compound  space group  system  expt.  method  remark  result
Zr4NbZn3  P4/mmm  Na substituting for Zr (next to 4 Nb, 4 Zn and 6 Zr), 6.25% Na  -  SOGGA  -  DOS within ~0.4 eV of EF 0.873 states/eV per atom
Rb2LiCdF6  Fm-3m  -  -  r²SCAN+D4  -  DOS within ~0.4 eV of EF 0.514 states/eV per atom
Mg4IrRhSn2  P-6m2  neutral Rh-on-Mg antisite (next to 1 Ir, 4 Mg, 3 Rh and 3 Sn), cell size N_atoms = 32  -  DFT (r2SCAN)  -  DOS within ~0.4 eV of EF 0.408 states/eV per atom
Zr5Ga2C3  C2/m  Hf substituting for Zr (site 1 of 3), 1 in 15  -  r²SCAN+SOC  -  DOS within ~0.4 eV of EF 0.294 states/eV per atom
HfCuSn  P4/nmm  Mn-for-Hf substitution, 1 out of 8  -  DFT-PBEsol  doubtful  DOS within ~0.4 eV of EF 0.612 states/eV per atom; net spin magnetic moment per cell 0.222 μB; maximum site-projected spin moment 0.193 μB
Ca10LiIn  P-1  -  -  DFT-PBEsol  doubtful  DOS within ~0.4 eV of EF 1.107 states/eV per atom
Ag15In4Bi  P4/mmm  -  -  OFR2  doubtful  DOS within ~0.4 eV of EF 0.319 states/eV per atom
Sr3Ca2Sb3  P63/mcm  -  -  HSEsol  -  DOS within ~0.4 eV of EF 0.245 states/eV per atom
Ni2AuAgSn4  C2/m  neutral Au-on-Ni antisite, cell size N_atoms = 32  -  DFT-PBEsol  -  DOS within ~0.4 eV of EF 0.413 states/eV per atom
RhCu4Ag4  I4/mmm  -  -  DFT-PBEsol  -  DOS within ~0.4 eV of EF 0.459 states/eV per atom; GH 45.41 GPa; Hill-averaged Young's modulus 123.9 GPa; stiffness matrix element C11 243.6 GPa; stiffness matrix element C12 82.24 GPa; stiffness matrix element C13 129.8 GPa
Cr3PdN  Pm-3m  O-for-N substitution, dopant: O, 25%  -  DFT-PBEsol  not the ground state; doubtful  DOS within ~0.4 eV of EF 1.269 states/eV per atom
SnTe  Pnma  -  -  MS1  -  DOS within ~0.4 eV of EF 0.091 states/eV per atom
ThSi2-type YSi2  I41/amd  -  -  DFT (LDA)  -  DOS within ~0.4 eV of EF 0.456 states/eV per atom
Hf3ZrO  Pm-3m  -  -  hybrid DFT (HSE06)  -  DOS within ~0.4 eV of EF 0.533 states/eV per atom; GH 83.74 GPa; Hill-averaged Young's modulus 208.9 GPa; stiffness matrix element C11 214.1 GPa; stiffness matrix element C12 99.52 GPa; stiffness matrix element C44 108.0 GPa
Si3C  P-3m1  neutral Si vacancy defect (next to 4 Si), cell size N_atoms = 32  -  DFT-PBEsol  -  DOS within ~0.4 eV of EF 0.199 states/eV per atom
ZnSe  Fm-3m  -  ZnSe (F-43m): shear modulus 29.1 GPa; ZnSe (cubic, F-43m): Young's modulus 67.2 GPa  DFT (r2SCAN)  -  DOS within ~0.4 eV of EF 0.316 states/eV per atom; GH 41.88 GPa; Hill-averaged Young's modulus 107.2 GPa; stiffness matrix element C11 127.6 GPa; stiffness matrix element C12 58.28 GPa; stiffness matrix element C44 47.50 GPa